Formula, Space group, System, Theory, Remark, Result
interstitial Y in porous organosilicate glass (SiCOH) (methyl:Si ratio 2:3), -, "charge state 0, averaged over the lowest-energy site in each cell", PBEsol on r2SCAN geometries, not checked against measurements; the glass is a bond-switching model, solution energy relative to bulk Y 0.76 eV; solution energy with a gas-phase Y atom as reference -3.85 eV
NiSi, "Pnma, no. 62", "carbon interstitial, lowest-energy site, C referenced to CH4 with H2 as by-product", RPBE on rescaled r2SCAN geometries, not checked against measurements, energy of solution ΔE_sol (ZPE not included) 4.42 eV; solution energy with zero-point vibrational energy (ZPVE) evaluated at the r2SCAN level 3.89 eV
Pd2Si, "P-62m, no. 189", "substitutional germanium on the palladium site, lowest of the nonequivalent sites, elemental-reference or zero-vacancy-energy bounds for the rich limits, equilibrium with other compounds disregarded", PBEsol on r2SCAN geometries, not checked against measurements, "solution energy of Ge under Pd-rich conditions, relative to bulk Ge 1.71 eV; solution energy of Ge under Si-rich conditions, relative to bulk Ge 0.57 eV"
interstitially incorporated Rh in amorphous Ge2As3Se5, -, "+2 charge state, Fermi level at the middle of the gap, averaged over supercells using the most stable site in each", DD-PBE0 on r2SCAN geometries, not checked against measurements; a learned potential made the glass; the guest binds to a flaw of the glass in some cells; charge or spin leaves the guest in some cells; the glass settled further in some cells, solution energy with a gas-phase Rh atom as reference -4.39 eV
extra Y atom in organosilicate glass (SiCOH) with one methyl group to each Si, -, "+1 charge state, Fermi level at the middle of the gap, averaged over supercells using the most stable site in each", HSE06 on r2SCAN geometries, not checked against measurements; the glass is a bond-switching model, solution energy with a gas-phase Y atom as reference -4.65 eV
Ti2AlC, P63/mmc, Bi on Ti's site, PBEsol on r2SCAN geometries, not checked against measurements, "defect formation energy of dissolved Bi, chemical potentials fixed by bulk Bi and bulk Ti 4.78 eV"
TiSi2, "Cmcm, no. 63", molybdenum interstitial, DFT-r2SCAN, not checked against measurements, solution energy of Mo relative to bulk Mo 3.71 eV
IrSi, Pnma, Zr on Si's site, DFT-r2SCAN, not checked against measurements, "defect formation energy of dissolved Zr, chemical potentials fixed by bulk Zr and bulk Si 0.81 eV"
Ta, "Im-3m, no. 229", iridium interstitial, RPBE on r2SCAN geometries, not checked against measurements, solution energy of Ir relative to bulk Ir 2.52 eV
an extra Cd atom in amorphous Si3N4, -, "charge +2, Fermi level at mid-gap, mean over cells' lowest sites", DFT-r2SCAN, not checked against measurements; a learned potential made the glass; the guest binds to a flaw of the glass in some cells, solution energy relative to bulk Cd 2.01 eV; solution energy with a gas-phase Cd atom as reference 0.94 eV
OsAl, "Pm-3m, no. 221", "substitutional gold on the osmium site, chemical potentials bounded by the elemental phases or spontaneous vacancy formation, competing compounds not considered", PBEsol on r2SCAN geometries, not checked against measurements, "solution energy of Au under Os-rich conditions, relative to bulk Au -0.38 eV; solution energy of Au under Al-rich conditions, relative to bulk Au -1.08 eV"
TiSi2O6 with an amorphous structure, -, "one Cl2 molecule, lowest-energy solute site in one amorphous cell, centred 2.89 Å from the nearest atom of the solute-free host, minimum solute–host separation r(Cl–O) = 2.83 Å", PBE0-D3(BJ) on r2SCAN+rVV10 geometries, "not checked against measurements; a learned potential made the glass; for the intact gas, which may also react with the glass", "solution energy E_sol (gas-phase reference, negative = bound) -0.58 eV"